Calculated properties

rhombohedral KNiAsO₄ (R3̄, no. 148); PBE; ρ: 3.69 g/cm3; energy above the convex hull of competing phases: 27 meV per atom; cohesive energy of the solid: 4.32 eV per atom
tetragonal Rb₄Cu₄Br₈Cl₃ (P4/mmm, no. 123); r2SCAN+rVV10; ρ: 4.40 g/cm3; energy above the convex hull of competing phases: 13 meV per atom; cohesive energy of the solid: 3.06 eV per atom; density of states at the Fermi energy: 0.20 per eV per atom
triclinic Cs₉Ni₈O₁₇ (P1̄, no. 2); r2SCAN; ρ: 4.23 g/cm3; energy above the convex hull of competing phases: 30 meV per atom; cohesive energy of the solid: 3.98 eV per atom
triclinic Li₃Ge₂Si₄N₉ (P1, no. 1); r2SCAN; ρ: 3.69 g/cm3; energy above the convex hull of competing phases: 16 meV per atom; cohesive energy of the solid: 5.14 eV per atom
KCaBi (F-43m); r2SCAN+rVV10; ρ: 3.95 g/cm3; energy above the convex hull of competing phases: 147 meV per atom; cohesive energy of the solid: 2.62 eV per atom
orthorhombic SrCu₂GeSe₄ (Ama2, no. 40); r2SCAN; ρ: 5.24 g/cm3; energy above the convex hull of competing phases: 12 meV per atom; cohesive energy of the solid: 3.76 eV per atom; vs lab value: density 5.279 g/cm³ (orthorhombic, single crystal, from X-ray cell)
triclinic NbIBr₃ (P1̄, no. 2); r2SCAN+D4; ρ: 4.81 g/cm3; energy above the convex hull of competing phases: 27 meV per atom
orthorhombic CsAgTe (Pnma, no. 62); r2SCAN; ρ: 4.41 g/cm3; cohesive energy of the solid: 2.70 eV per atom
hexagonal Sc₃NiPt₂Sn₃ (P6̄2m, no. 189); r2SCAN; ρ: 9.28 g/cm3; energy above the convex hull of competing phases: -12 meV per atom; cohesive energy of the solid: 5.17 eV per atom; density of states at the Fermi energy: 0.23 per eV per atom
KBBr4 (Cmcm); PBE; ρ: 2.78 g/cm3; cohesive energy of the solid: 3.05 eV per atom
monoclinic ReGeAs (P2₁/m, no. 11); r2SCAN; ρ: 11.42 g/cm3; cohesive energy of the solid: 4.81 eV per atom; density of states at the Fermi energy: 0.12 per eV per atom
NiCr3O6 (R3); r2SCAN+rVV10; ρ: 5.48 g/cm3; cohesive energy of the solid: 5.47 eV per atom
tetragonal BaCN₂; r2SCAN; ρ: 4.51 g/cm3; energy above the convex hull of competing phases: -444 meV per atom; cohesive energy of the solid: 5.75 eV per atom; vs lab value: BaCN2 (orthorhombic, Pn21a or Pnma): density 3.11 g/cm³ (single crystal, X-ray density, X-ray diffraction)
trigonal Li₂ZrN₂ (P3̄m1, no. 164); r2SCAN+rVV10; ρ: 4.40 g/cm3; energy above the convex hull of competing phases: -116 meV per atom; cohesive energy of the solid: 5.12 eV per atom
hexagonal TlLuF₆ (P6̄m2, no. 187); r2SCAN; ρ: 9.06 g/cm3; energy above the convex hull of competing phases: 94 meV per atom; cohesive energy of the solid: 4.57 eV per atom
monoclinic MnCrF₅ (C2/c, no. 15); r2SCAN; ρ: 3.73 g/cm3; energy above the convex hull of competing phases: 13 meV per atom; cohesive energy of the solid: 4.59 eV per atom; vs lab value: MnCrF5 (orthorhombic): density 3.72 g/cm³